Simulation summary

low-density amorphous InGaZnO4 (5.53 g/cm³), O vacancy (charge +1; the missing O was bonded to 1 In, 1 Ga and 2 Zn; nearest metals Ga at 1.8 Å, Zn at 2.0 Å, In at 2.3 Å, Zn at 2.6 Å and Ga at 3.5 Å) by HSE06 hybrid DFT (remark: not checked against measurements; a learned potential made the glass) => energy relative to the mean of the two neighbouring charge states (positive if this form is never stable) 0.52 eV